Compound & Space group & Functional & Remark & Electron effective mass m* [mₑ] \\
\hline
AuCNS & Pnnm & PBEsol & - & 0.72 \\
LiZrNO & Pmmn & r2SCAN & - & 0.71 \\
indium phosphate (InPO₄) & I4₁/amd & TASK & - & 0.40 \\
Al3PAs2 & Imm2 & rev-vdW-DF2 & doubtful & 0.32 \\